Computed values

AlCuIrNb [F-43m] | DFT-HSE06 | calculated energy gap: 0.52 eV
Ga2RhHf2 [P4/mbm] | DFT-r2SCAN | plasma energy: 3.13 eV | RMS Fermi velocity: 3.97 ×10⁵ m/s | ρ·λ: 20.7 ×10⁻¹⁶ Ω m² | ħω_p,min: 2.69 eV | maximum plasma frequency: 3.87 eV | resistivity–mean free path product along the best axis: 14.8 ×10⁻¹⁶ Ω m²
Ag3InP2O8 [C2/m] | DFT-r2SCAN | average electron effective mass: 0.45 m_e
B2 CdGd | DFT-r2SCAN | average QTAIM charge of Gd: 1.19 e | average QTAIM charge of Cd: -1.19 e